{"compound": "LiS2Sc", "space_group": "P-6m2", "method": "PET-MAD-S 1.6 (machine-learned potential)", "volume [Å3/atom]": 20.9}
{"compound": "δ1-molybdenum mononitride", "method": "revTPSS", "electronic density of states near the Fermi level (within about 0.2 eV) [states/eV per atom]": 0.526, "average electron speed at the Fermi level [10⁵ m/s]": 6.515}
{"compound": "cubic perovskite lanthanum aluminium oxide", "method": "DFT-PBEsol", "formation enthalpy [eV/atom]": -3.41, "experiment": "LaAlO3 (perovskite, R-3c): formation enthalpy -1801.6 kJ/mol (298 K)"}
{"compound": "GeO6Si2", "space_group": "C222", "system": "pressure: 10 GPa", "method": "PET-OMat-S (machine-learned potential)", "volume [Å3/atom]": 13.7}
{"compound": "CHfSiO6", "space_group": "P1", "system": "+3% biaxial strain in the (100) plane", "method": "DFT-PBEsol", "lattice parameter along the a axis [Å]": 4.273, "unit-cell edge length b [Å]": 5.186, "c-axis length [Å]": 5.418, "crystallographic density Dx [g/cm³]": 4.738, "average nearest-neighbor distance [Å]": 1.528, "shortest C–neighbor distance in the first coordination shell [Å]": 1.334}
{"compound": "MoReS4", "space_group": "Pmma", "method": "DFT-PBE", "electronic density of states near the Fermi level (within about 0.4 eV) [states/eV per atom]": 0.413}
{"compound": "LiCuS", "space_group": "F-43m", "system": "at 4 GPa", "method": "r2SCAN+D3(BJ)", "volume [Å3/atom]": 13.1}
{"compound": "PbCdSeTe", "space_group": "P3m1", "method": "HSE06@PBE", "theoretical smallest valence-to-conduction band gap at the same k-point [eV]": 1.483}
{"compound": "AsGa4P3", "space_group": "P-4m2", "system": "cell parameters taken from In4P3As", "method": "DFT-r2SCAN", "remark": "doubtful: the gap is so narrow that the bands may be crossed or inverted", "theoretical smallest valence-to-conduction band gap at the same k-point [eV]": 0.055}
{"compound": "AsBrV", "system": "isolated sheet, biaxial in-plane strain ε = +1%", "method": "DFT-PBE", "remark": "doubtful: the smearing may have much effect on the result", "magnetic moment per atom [μB per atom]": 0.28}
{"compound": "O4TiV", "space_group": "Pmn21", "system": "(001) in-plane biaxial strain of +0.5%", "method": "MACE-MPA-0 (machine-learned potential)", "strain energy [meV/atom]": 0.414, "average of the two in-plane principal stresses (tension taken as positive) [GPa]": 1.318}
{"compound": "SnCSi2O8", "space_group": "C2", "system": "-1.5% biaxial strain in the (001) plane", "method": "SCAN", "theoretical smallest valence-to-conduction band gap at the same k-point [eV]": 3.432}
{"compound": "RuSi2", "space_group": "Fm-3m", "method": "DFT-r2SCAN", "electronic density of states near the Fermi level (within about 0.2 eV) [states/eV per atom]": 0.688, "average electron speed at the Fermi level [10⁵ m/s]": 6.134}
{"compound": "ClCuTe2", "system": "isolated sheet", "method": "WC", "conduction band minimum below the vacuum level [eV]": 4.11}
{"compound": "AgLuP2Zn", "space_group": "P3m1", "system": "-1% uniaxial strain parallel to [0001]", "method": "SevenNet-0+D3(BJ) (machine-learned potential)", "volume [Å3/atom]": 18.3}
{"compound": "Ti2CoCu", "space_group": "P4mm", "method": "AM05", "magnetic moment per atom [μB per atom]": 0.10}
{"compound": "C3NbTaTi", "space_group": "P3m1", "method": "DFT-PBEsol", "formation enthalpy [eV/atom]": -0.77}
{"compound": "CoMnSi", "space_group": "P63/mmc", "method": "DFT (LDA)", "magnetic moment per atom [μB per atom]": 0.76}
{"compound": "Na2PrTe2F", "space_group": "Cmmm", "method": "DFT-PBE", "theoretical bandgap [eV]": 0.00}
{"compound": "BaIrO4Sr", "space_group": "I4mm", "system": "(001) in-plane biaxial strain of +0.8%", "method": "DFT-PBEsol", "electronic density of states near the Fermi level (within about 0.2 eV) [states/eV per atom]": 0.549, "strain energy [meV/atom]": 1.657, "average of the two in-plane principal stresses (tension taken as positive) [GPa]": 2.570}
{"compound": "AlGaIn2O6", "space_group": "Cm", "method": "mBJ", "remark": "doubtful", "mh* (harmonic average over directions) [mₑ]": 2.442}
{"compound": "ilmenite cobalt metastannate", "system": "cell parameters taken from MnSnO3", "method": "DFT-r2SCAN", "average nearest-neighbor distance [Å]": 2.074, "average distance from the Co site to its 6 nearest neighbors [Å]": 2.199}
{"compound": "ClNTl2", "space_group": "Pmn21", "system": "cell parameters taken from In2NCl", "method": "HSE06@PBE", "remark": "doubtful: the step to a band edge, which was taken from another method's bands, may not hold here", "theoretical smallest valence-to-conduction band gap at the same k-point [eV]": 0.990}
{"compound": "CGe3Si4", "space_group": "P-43m", "method": "PET-MAD-S 1.6 (machine-learned potential)", "bulk elastic modulus [GPa]": 102}